Calculated properties

Within r2SCAN+rVV10, Rb2LiAlBi2 (Ibam) is found to have a CBM effective mass of 0.12 m_0.

Hf4Te5S (C2/m) was studied in r2SCAN+rVV10, where its computed energy gap equals 0.00 eV.

Within r2SCAN+rVV10 shifted to the HSE06 gap, RbRaNbS4 (P2_1/m) is found to have a threshold energy for direct absorption of 1 per micrometer of 3.47 eV, a computed absorption threshold measured from the band-gap energy of 0.24 eV, a threshold energy for direct absorption of 10 per micrometer of 3.61 eV, a direct-transition absorption coefficient α(589 nm) of 0.00 per μm and a limiting efficiency of a 0.5-micrometre-thick solar cell based on the direct absorption spectrum of 1.4 %.

CrTaMoO6 (C2/c) was studied in r2SCAN+U, where its opposite-spin valence band edge below the VBM equals 1.65 eV and its opposite-spin CBM relative to the overall CBM equals 0.82 eV.

SrIn2Si2O8 (P2_1/c) was studied in DFT (r2SCAN), where its number of electrons in occupied 5s states per In atom equals 0.5, its mean energy of the filled indium 5s states measured from the valence band edge equals -5.18 eV, its number of electrons in occupied 5p states per In atom equals 0.7, its mean energy of the filled indium 5p states measured from the valence band edge equals -3.28 eV, its number of electrons in occupied 3p states per Si atom equals 0.9 and its mean energy of the filled silicon 3p states measured from the valence band edge equals -3.66 eV.

Fe(BF4)F (C2/c) was studied in hybrid DFT (HSE06), where its maximum magnitude of the atomic-sphere moment μ(Fe) equals 3.39 μ_B.

Within DFT (r2SCAN), Mg3Co7B2 (R-3m) is found to have an enthalpy of formation of -0.07 eV atom⁻¹.

MgNi2RhN (P4/mmm) was studied in DFT (r2SCAN), where its unscreened Drude plasma energy equals 4.20 eV, its minimum unscreened plasma energy over polarizations equals 3.95 eV, its lowest plasmon excitation energy equals 13.13 eV, its plasmonic quality factor −ε1/ε2 at 633 nm equals 0.08, its solar absorptance of an opaque sample equals 46 % and its visible light transmittance of a 10 nm film equals 38 %.